{"compound": "the gas-phase dissociative ionization e⁻ + FeCl2(CO) → FeCl2 + CO⁺ + 2 e⁻", "method": "r2SCAN-D4//ωB97X-D3(BJ)", "remark": "not checked against measurements", "thermochemical onset at 0 K [eV]": 14.59}
{"compound": "the aqueous cleavage of the Si-O bond of Si(OSiH3)3-OH (a cluster model of SiO2) by F⁻ with NH4⁺", "system": "3 further explicit waters, etchant at 1 mol/L, its parts already together, associative path", "method": "LC-ωPBE-D3(BJ)/SMD//B3LYP-D4", "remark": "this method missed its lab check", "ΔG of the reactant complex vs. separated reactants (25 °C) [kJ/mol]": 16.8, "Gibbs energy of activation Δ‡G for TS1 measured from the isolated reactants (formation of the Si-F bond, 25 °C) [kJ/mol]": 48.2, "ΔG(INT1, adduct) at 25 °C relative to separated reactants [kJ/mol]": 28.9, "ΔG(separated reactants → adduct Int2) at 25 °C [kJ/mol]": 54.4, "ΔG‡ for Si-O bond cleavage via TS3 measured from the separated reactants at 25 °C [kJ/mol]": 75.3, "G(product complex) − G(separated reactants) at 25 °C [kJ/mol]": 29.1}
{"compound": "nitrogen-on-oxygen substitutional defect in amorphous indium-gallium-zinc oxide (In:Ga:Zn molar ratio of 10:1:1)", "system": "O site, pre-defect bonds to In of 2.01/2.12/2.14 Å, E_F = E_C, vs. ½N2 and ½O2", "method": "DD-PBE0", "remark": "a learned potential made the glass; not checked against measurements, and a related check on crystals missed; a single hole may be bound too weakly; one site in one model", "ΔE_f (charge 0) [eV]": 4.73}
{"compound": "α-cristobalite SiO2(101) with 4.9 Si-H per nm²", "system": "surface O atom (bonded to 2 Si; 0.4 Å below the surface's top heavy atom; one of 16 alike)", "method": "r2SCAN ΔSCF on r2SCAN+rVV10 geometries", "remark": "its lab check passed, but had no case like this", "O 1s binding energy (referenced to the vacuum level, calibrated to one measured line) [eV]": 537.79, "O 1s relative binding energy (substrate line set to zero) [eV]": 0.06, "initial-state contribution to the substrate-referenced oxygen 1s binding-energy shift [eV]": 0.00, "O 1s final-state shift vs. the substrate line [eV]": 0.06}
{"compound": "adsorbed Al(acac)(CH3) on molybdenum (110)", "system": "acac: acetylacetonate", "method": "rev-vdW-DF2", "remark": "this method missed its lab check", "E_form using solid Al and CH4, H2O and H2 gases as references [eV]": 1.21}
{"compound": "GaAs (gallium arsenide)", "system": "S_As, charge state +1", "method": "HSE06 hybrid DFT", "direction-independent on-site spring constant k of sulfur [eV/Å²]": 7.1}
{"compound": "Ge (001) (2x1, otherwise H-covered, dimer partner of first atom: 1 B)", "system": "reaction Cl* + H* → HCl(g) (recombinative desorption) at neighbouring atoms of two dimers in one row (Ge-Cl and Ge-H), no H bonded to B, surface unit cell of 2.56 nm²", "method": "HSE06-D3(BJ)//r2SCAN+rVV10", "remark": "r2SCAN+rVV10 missed its lab check on barriers; no saddle was found", "E_a [eV]": 2.27}
{"compound": "free-standing (100) slab of nonpolar orthorhombic (Pbcn) HfO2 with 6 cation layers", "system": "indexed with a = 4.9 Å, b = 5.7 Å, c = 5.2 Å, coverage of 1 H2O per 30 Å² on each surface", "method": "HSE06 on r2SCAN+rVV10 geometries", "remark": "not checked against measurements", "formation energy relative to monoclinic P21/c bulk and gas-phase H2O at 0 K [meV per cation]": 344.6, "energy of the parent bulk crystal relative to the bulk monoclinic (P21/c) phase [meV per cation]": 65.5}
{"compound": "intermetallic CaAuBi", "space_group": "P63mc, No. 186", "system": "r²SCAN geometry", "method": "GGA-PBEsol", "remark": "without dispersion, so weakly bound layers or chains may lie too far apart", "areal ballistic conductance for transport normal to the (0001) plane [×10¹⁵ S/m²]": 0.0547, "areal ballistic conductance for transport normal to the (10-10) plane [×10¹⁵ S/m²]": 0.0758, "areal ballistic conductance for transport normal to the (11-20) plane [×10¹⁵ S/m²]": 0.0757, "areal ballistic conductance for transport normal to the (10-11) plane [×10¹⁵ S/m²]": 0.0718}
{"compound": "bulk solid W(C2H4)2(CO)4", "system": "molecular crystal, space group Aea2, 2 formula units per primitive cell", "method": "r2SCAN-D4//rev-vdW-DF2", "remark": "the same calculation in rev-vdW-DF2 missed its lab check on differences between like compounds; melting and decomposition are ignored; this method overstates metal-organics' vapor pressures, on average over tenfold", "log₁₀(P_sat/Pa) at -25 °C": 0.9, "log₁₀(P_sat/Pa) at 25 °C": 3.3, "log₁₀(P_sat/Pa) at 75 °C": 5.0, "sublimation point at 1 Torr [K]": 271}
{"compound": "2L MoSe2 (parallel, AbA/AbA)", "system": "vertical pressure P_z = 0.5 GPa, site labels in bottom-up order, uppercase anions", "method": "rev-vdW-DF2", "remark": "not checked against measurements; sensitive to the choice of valence shells", "GSFE (enthalpy) w.r.t. AbA BcB stacking [meV per unit cell]": 94.68, "vdW gap d_vdW (atomic plane to atomic plane) [Å]": 3.706}
{"compound": "isolated system of one neutral technetium atom and one neutral barium atom", "system": "lowest potential curve found, separated-atom asymptote set to zero", "method": "scalar-relativistic r2SCAN", "remark": "not checked against measurements", "interatomic potential at 0.35 Å [eV]": 8926.2, "interatomic potential at 0.4 Å [eV]": 6159.6, "interatomic potential at 0.45 Å [eV]": 4443.2, "interatomic potential at 0.5 Å [eV]": 3293.1, "interatomic potential at 0.6 Å [eV]": 1870.0, "interatomic potential at 0.7 Å [eV]": 1080.7}
{"compound": "2H-WSe2 (P63/mmc) with V on 2% of the W sites (3.2×10²⁰ cm⁻³)", "system": "bulk layered crystal, periodic array of neutral dopants, at the undoped r2SCAN+rVV10 lattice, no spin-orbit coupling", "method": "r2SCAN on r2SCAN+rVV10 geometries", "remark": "not checked against measurements", "impurity scattering potential for holes (rms matrix element times cell volume) at q = 1.16 Å⁻¹ and 0.22 eV from the valence band edge [eV Å³]": 24}
{"compound": "amorphous Si3N4 surface with 4.3 NH2 nm⁻² and 4.3 NH nm⁻²", "system": "reaction N-H* + SiH3Me → N-SiH2Me* + H2 (SiH3Me = methylsilane), cell footprint 1.16 nm², gas pressure set to 10 Pa", "method": "transition-state theory on HSE06-D3(BJ)//r2SCAN+rVV10", "remark": "not checked against measurements; its edge-sharing tetrahedra may be unusually reactive; one patch of a glass that a learned potential made; the slab has a lower form", "Arrhenius activation energy for desorption of the gaseous product at 250 °C [eV]": 0.02, "log10 k_des (k_des in s⁻¹) for the gaseous product at 250 °C": 12.5}
{"compound": "amorphous ternary oxide containing indium and gallium in a mole ratio of 3 to 1", "system": "O atom (bonded to 3 In at 2.08 to 2.24 Å), pristine structure from quench run 1", "method": "LAK on r2SCAN geometries", "remark": "such values missed their lab check; a learned potential made the glass", "¹⁷O quadrupole coupling constant (C_Q) [MHz]": -3.70}
{"compound": "dissociation of gaseous W(CO)3(NH3)⁻ into W(CO)3⁻ and NH3", "method": "ωB97M-V//ωB97X-D3(BJ)", "remark": "not checked against measurements", "0 K dissociation energy [eV]": 0.78}
{"compound": "hydrogenated a-SiCN containing 21 atom % H (Si46N32C26H28 supercell)", "system": "reaction Si-C + HF → Si-F + H-C of one molecule with one Si-C bond, one representative site, d(Si–C) = 1.91 Å, attacked Si bound to 2 N + 2 C, leaving C to 1 H + 3 Si, ∠Si–C–X = 97°, 112°, 127°", "method": "PBE0-D3(BJ) on r2SCAN+rVV10 geometries", "remark": "not checked against measurements; the glass is a bond-switching model; this glass's gap and easiest reactions may be those of defects", "initial-state energy (molecule next to the bond) referenced to the free gas and the bare glass [eV]": -0.55}
{"compound": "the gas-phase reaction BFCl2 → BCl2 + F", "method": "CCSD(T)//PBE0-D3(BJ)", "remark": "not checked against measurements", "enthalpy of bond dissociation at 298 K [kJ/mol]": 686.4}
{"compound": "hydroxyl-covered (0001) face of alpha-Al2O3 bearing 15.3 bridged OH groups per square nanometre", "system": "surface O atom (bonded to 2 Al, and to Hf of the adsorbate; level with the adsorbate-free surface's top heavy atom) beside the adsorbed product of the step O-H* + Hf(OMe)4 → O-Hf(OMe)3* + MeOH, adsorbate coverage of 0.73 per nm²", "method": "r2SCAN+rVV10", "remark": "the product may have lower forms", "distance from O to its nearest bonded Al neighbour [Å]": 1.79, "length of the longest oxygen–aluminum bond [Å]": 1.88, "O(surface)-Hf(adsorbate) bond distance [Å]": 2.01}
{"compound": "aqueous complex formation ([Zn(H2O)6]^2+ + H2PO2^- = [Zn(H2PO2)(H2O)5]^+ + H2O)", "system": "ligand, in any protonation state: hypophosphite", "method": "PBE0-D3(BJ)/SMD//B3LYP-D4 with no outer waters", "remark": "the same calculation in ωB97M-V/SMD missed its lab check; the method's mean absolute error on like measurements is 8.8 log units", "log10 of the complex formation constant at 25 °C": 6.5}
{"compound": "bilayer α-In2Se3 (tetrahedral sides facing each other) sliding from AcBbA BcCaB to AcBbA CaAbC stacking", "system": "with +4% biaxial strain applied, stacking notation starts at the bottom, capitals mark anions", "method": "r2SCAN+rVV10", "remark": "not checked against measurements", "energy per unit length of a shear soliton (FK model) [eV/nm]": 0.674, "tensile domain-wall energy per unit length in the FK model [eV/nm]": 1.232, "width of a tensile domain wall in the Frenkel–Kontorova model [nm]": 5.35}
{"compound": "the reaction CCCCC* → CCCC* + C* on Al-terminated RuAl(100)", "method": "harmonic transition-state theory on optB88-vdW//rev-vdW-DF2", "remark": "the same calculation in rev-vdW-DF2 missed its lab check on barriers; a much lower path may exist", "log10 of the rate constant of the forward reaction in s⁻¹ at 200 °C": -7.8, "log10 of the rate constant of the forward reaction in s⁻¹ at 300 °C": -4.1, "log10 of the rate constant of the forward reaction in s⁻¹ at 400 °C": -1.4, "log10 of the backward rate constant in site⁻¹ s⁻¹ at 300 °C and unit coverages": 4.9}
{"compound": "gas-phase dissociation ZnMe(hfac)⁻ → Zn(hfac)⁻ + CH3", "system": "hfac: hexafluoroacetylacetonato", "method": "ωB97M-V//ωB97X-D3(BJ)", "remark": "not checked against measurements", "0 K dissociation energy [eV]": 2.56}
{"compound": "the gas-phase oxidative addition RhCp(CO) + CH3CH2I → Rh(C2H5)CpI(CO)", "method": "ωB97M-V//ωB97X-D3(BJ)", "Eckart tunneling correction factor for the highest transition state at 100 °C": 1, "Eckart tunneling correction factor for the highest transition state at 200 °C": 1, "Eckart tunneling correction factor for the highest transition state at 300 °C": 1, "Eckart tunneling correction factor for the highest transition state at 400 °C": 1}
{"compound": "amorphous InGaZnO_x (In/Ga/Zn molar ratio 3/1/1)", "system": "13 non-hydroxyl O atoms (those within 4 Å of the defect) at interstitial H (charge +1; as a hydroxyl; nearest metals In at 2.4 Å, In at 2.8 Å, Zn at 2.8 Å, In at 2.8 Å and In at 2.9 Å)", "method": "r2SCAN meta-GGA", "remark": "not checked against measurements; a learned potential made the glass; without the cell's charged background, about 0.2 eV higher per unit of positive charge", "average initial-state O 1s core-level binding energy shift relative to the same atoms in the defect-free structure [eV]": 0.09}
{"compound": "CF4 adsorbed on a bare TiSi2 (C54) (001) slab", "system": "molecular adsorption, coverage 0.64 nm⁻²", "method": "optB88-vdW", "remark": "not checked against measurements; the thin slab distorts; the surface is metastable, as it has a lower form", "binding energy to the surface (negative if bound) [eV]": -0.30}
{"compound": "*Al(C2H5)2 + *CuCl → *Al(C2H5)2Cl + *Cu on Al-terminated θ-phase CuAl2(001)", "method": "harmonic transition-state theory on rev-vdW-DF2", "remark": "this method missed its lab check on barriers", "log10(k_f/s⁻¹) at 200 °C, per site at unit coverages": 7.8, "log10(k_f/s⁻¹) at 300 °C, per site at unit coverages": 8.6, "log10(k_f/s⁻¹) at 400 °C, per site at unit coverages": 9.2}
{"compound": "dissociation of Rh(CH3CH(CH2)CH3)Cl2* into RhCl2* and CH3CH(CH2)CH3* on Al/Rh-terminated RhAl(110)", "method": "rev-vdW-DF2", "Rh-C bond length in the transition state (breaking bond) [Å]": 2.48, "absolute value of the transition-state imaginary frequency, frozen slab [cm⁻¹]": 132, "Q_ads^TS (Bader, net) [e]": -1.78, "ΔZPE‡ (forward) [eV]": -0.10}
{"compound": "reduced-density amorphous InGaZnO4 (ρ = 5.24 g cm⁻³)", "system": "In atom (bonded to 5 O; 3.78 Å from the defect) at interstitial H (charge -1; as a hydroxyl; nearest metals Zn at 2.3 Å, Zn at 2.6 Å, In at 2.9 Å, In at 3.0 Å and In at 3.3 Å)", "method": "r2SCAN meta-GGA", "remark": "such values missed their lab check, which had only other elements; a learned potential made the glass; metals trap two of the electrons, and in HSE06 such forms are almost never as stable as charge +1", "quadrupole coupling constant C_Q of ¹¹⁵In [MHz]": -346, "quadrupolar asymmetry": 0.63}
{"compound": "H/Si(001)-(2×1), H-covered everywhere but the reaction site", "system": "reaction SiH3Cl(g) → SiH3* + Cl* (dissociative adsorption; SiH3 goes to the Ge atom and Cl to the Si atom) at neighbouring atoms of two dimers in one row (bare Si and bare Ge), surface cell area 2.36 nm²", "method": "HSE06-D3(BJ)//r2SCAN+rVV10", "remark": "not checked against measurements", "E_ads of the unreacted molecule (negative = bound) [eV]": -0.66, "product energy referenced to the separated reactants [eV]": -2.56}
{"compound": "CHCHCHCO adsorbed on the Cu(111) surface", "method": "rev-vdW-DF2", "total net Bader charge summed over the adsorbate atoms [e]": -0.96, "work function shift on adsorption at 1 adsorbate per 0.9 nm² [eV]": -0.28, "highest harmonic vibrational frequency of the adsorbate [cm⁻¹]": 3033}
{"compound": "gaseous TiF", "system": "name: titanium monofluoride", "method": "binary-encounter-Bethe (BEB) theory on Hartree-Fock orbitals with an ωB97M-V threshold", "remark": "not checked against measurements; Hartree-Fock's electronic state may differ from DFT's", "50 eV total electron ionisation (EI) cross-section [Å²]": 4.84, "70 eV total electron ionisation (EI) cross-section [Å²]": 5.04, "100 eV total electron ionisation (EI) cross-section [Å²]": 4.96, "200 eV total electron ionisation (EI) cross-section [Å²]": 4.15, "500 eV total electron ionisation (EI) cross-section [Å²]": 2.61, "1000 eV total electron ionisation (EI) cross-section [Å²]": 1.63}